Simulation summary

LDA predicts that the neutral point defect V<sub>Ga</sub> (site 1 of 3) in ordered In<sub>0.375</sub>Ga<sub>0.625</sub>As (Amm2) (vs. pure elements, 32 atoms/cell) has a defect formation energy of 3.0 eV.
LDA predicts that the neutral point defect V<sub>Al</sub> in ordered In<sub>0.5</sub>Al<sub>0.5</sub>N (I-42d) (vs. pure elements, 32 atoms/cell) (remark: doubtful: it includes the strain energy of another functional's geometry) has a defect formation energy of 9.7 eV.
PBEsol predicts that In_Ga (q = 0) in ordered In0.5Ga0.5AlO3 (R3, No. 146) (40-atom cell, μi = μi(pure element)) has a defect formation energy of 1.0 eV.
PBEsol predicts that a neutral C vacancy (site 4 of 6) in SnSi5C6 (P3m1) (48-atom cell, from the pure elements) has a defect formation energy of 3.5 eV.